DFT-r2SCAN gives an In atom (bonded to 6 O; to 5 O without the defect; 2.50 Å from the defect) at interstitial H (charge -1; as a hydroxyl; nearest metals In at 2.5 Å, Ga at 2.5 Å, Ga at 2.6 Å, Zn at 2.6 Å and In at 3.1 Å) in low-density amorphous InGaZnO4 (5.53 g/cm³) (remark: such values missed their lab check, which had only other elements; a learned potential made the glass; metals trap two of the electrons, and in HSE06 such forms are almost never as stable as charge +1; includes a lasting rearrangement of the glass) a C_Q(¹¹⁵In) of 175 MHz and an EFG asymmetry parameter η of 0.42.